Computed values

At the LDA level, the (11-20) surface of NiCuAl3 [P3m1] (4.1 Å film) shows a density of states within about 0.2 eV of the Fermi energy of 0.477 states/eV per atom.
At the r2SCAN+rVV10 level, a thin film exposing the (001) face of Sb1 Th1 (thickness: approx. 13 Å) shows a density of states within about 0.2 eV of the Fermi energy of 0.675 states/eV per atom.
According to vdW-DF-C09, the (111) surface of L12 Ni3Fe [Pm-3m] (10.2 Å film) has a density of states within about 0.2 eV of the Fermi energy of 0.867 states/eV per atom, a spin polarization around the Fermi energy of -62.19 % and a maximum local spin moment of 2.923 μ_B.
At the PBE level, the (1 0 0) facet of Co1 Ru1 Si2 [P2<sub>1</sub>, monoclinic] (9.1 Å thick) shows a density of states within about 0.2 eV of the Fermi energy of 0.487 states/eV per atom and a maximum local spin moment of 0.000 μ_B.
According to PBEsol, Au1 Bi1 In1 Ni2 [P3m1, trigonal] has a density of states within about 0.2 eV of the Fermi energy of 0.381 states/eV per atom, a Voigt–Reuss–Hill shear modulus of 37.04 GPa, a modulus of elasticity (Hill average) of 100.3 GPa, a stiffness matrix element C11 of 167.4 GPa, a stiffness matrix element C12 of 104.8 GPa and a stiffness matrix element C13 of 84.31 GPa.
According to PBEsol+D3(BJ), a thin film exposing the (100) face of O2 Si1 (~8 Å thick, outermost O replaced by Se) (remark: doubtful) has a density of states within about 0.2 eV of the Fermi energy of 0.090 states/eV per atom.
According to PBE, C2 Ge1 Pb3 [P3m1, trigonal] has a density of states within about 0.2 eV of the Fermi energy of 0.243 states/eV per atom.
According to LDA, CdI2-type PdTe<sub>2</sub> has a density of states within about 0.2 eV of the Fermi energy of 0.499 states/eV per atom.
At the PBE level, the (010) surface of BaAu2PbO4 [C2/m] (5.7 Å film) shows a density of states within about 0.2 eV of the Fermi energy of 0.601 states/eV per atom.
According to PBEsol, the (1 1 1) facet of face-centered cubic Pd (11.2 Å thick) has a density of states within about 0.2 eV of the Fermi energy of 2.205 states/eV per atom.
According to PBEsol, the (1 0 0) facet of Ir1 Rh5 [C2/m, monoclinic] (19.9 Å thick) has a density of states within about 0.2 eV of the Fermi energy of 1.413 states/eV per atom.
According to revPBE, the (11-20) facet of Ge1 Ni2 [P6<sub>3</sub>/mmc, hexagonal] (6.0 Å thick) has a density of states within about 0.2 eV of the Fermi energy of 0.782 states/eV per atom.
According to PBEsol, the (110) surface of B2 CoAl [Pm-3m] (6.0 Å film) has a density of states within about 0.2 eV of the Fermi energy of 0.892 states/eV per atom.
According to RPBE, the (0 1 0) facet of As1 Cs2 P1 Zr1 [Immm, orthorhombic] (8.0 Å thick) has a density of states within about 0.2 eV of the Fermi energy of 1.060 states/eV per atom.
According to r2SCAN+rVV10, the (1 0 0) facet of ordered NiGe<sub>0.5</sub>Si<sub>0.5</sub> [P2<sub>1</sub>, monoclinic] (14.0 Å thick) has a density of states within about 0.2 eV of the Fermi energy of 0.385 states/eV per atom.
At the PBEsol level, Mo [Im-3m] shows a density of states within about 0.2 eV of the Fermi energy of 0.629 states/eV per atom and an average v<sub>F</sub> of 7.762 10⁵ m/s.
According to PW91, the (100) surface of AgCuAl2 [Imm2] (8.7 Å film) has a density of states within about 0.2 eV of the Fermi energy of 0.385 states/eV per atom.
At the PBEsol level, SiC [Ama2] shows a density of states within about 0.2 eV of the Fermi energy of 0.190 states/eV per atom.
At the PBEsol level, the (0 1 0) facet of C5 W6 [C2/m, monoclinic] (9.1 Å thick) shows a density of states within about 0.2 eV of the Fermi energy of 0.475 states/eV per atom.
According to r2SCAN, the (1 1 0) facet of L21-TiNi<sub>2</sub>Al (4.2 Å thick) has a density of states within about 0.2 eV of the Fermi energy of 1.047 states/eV per atom.
At the optB88-vdW level, the (0 1 0) facet of Pd1 Si2 Ti1 [Pmc2<sub>1</sub>, orthorhombic] (9.5 Å thick) shows a density of states within about 0.2 eV of the Fermi energy of 0.542 states/eV per atom.
According to revPBE, a (0001) film of Zr (about 8 Å thick, with Nb for the outermost Zr) has a density of states within about 0.2 eV of the Fermi energy of 1.539 states/eV per atom.
At the LDA level, the (11-20) facet of Ba1 Si2 [P6/mmm, hexagonal] (8.1 Å thick) shows a density of states within about 0.2 eV of the Fermi energy of 0.300 states/eV per atom.
At the RPBE level, ordered PtGe<sub>0.5</sub>Si<sub>0.5</sub> [Pmn2<sub>1</sub>, orthorhombic] shows a density of states within about 0.2 eV of the Fermi energy of 0.232 states/eV per atom.
At the optB88-vdW level, a sheet of TaSe2 [P63/mmc] (4 layers) shows a density of states within about 0.2 eV of the Fermi energy of 0.823 states/eV per atom.
At the LDA level, the (0 1 0) facet of ordered Al<sub>0.5</sub>In<sub>0.25</sub>Ga<sub>0.25</sub>Te<sub>0.75</sub>Se<sub>0.25</sub> [Immm, orthorhombic] (14.6 Å thick) shows a density of states within about 0.2 eV of the Fermi energy of 0.449 states/eV per atom.
According to PBEsol, rock-salt TaC [Fm-3m] has a density of states within about 0.2 eV of the Fermi energy of 0.321 states/eV per atom and an average v<sub>F</sub> of 9.428 10⁵ m/s.
At the PBEsol level, the (10-10) facet of hexagonal Laves phase Be<sub>2</sub>V (7.5 Å thick) shows a density of states within about 0.2 eV of the Fermi energy of 0.650 states/eV per atom.
At the PBEsol level, Au1 Pd1 [R-3m, rhombohedral] (remark: doubtful) shows a density of states within about 0.2 eV of the Fermi energy of 0.675 states/eV per atom.
According to r2SCAN, the (100) surface of VMoC [I-4m2] (8.3 Å film) has a density of states within about 0.2 eV of the Fermi energy of 0.871 states/eV per atom.
According to PBE, Ga1 Ni3 [Pm-3m, cubic] has a density of states within about 0.2 eV of the Fermi energy of 0.867 states/eV per atom, an average v<sub>F</sub> of 2.471 10⁵ m/s, a spin polarization around the Fermi energy of -44.19 % and a maximum local spin moment of 0.260 μ_B.
At the LDA level, the (1 1 0) facet of Al2 Cu1 Ru1 [P4/mmm, tetragonal] (6.4 Å thick) shows a density of states within about 0.2 eV of the Fermi energy of 0.435 states/eV per atom.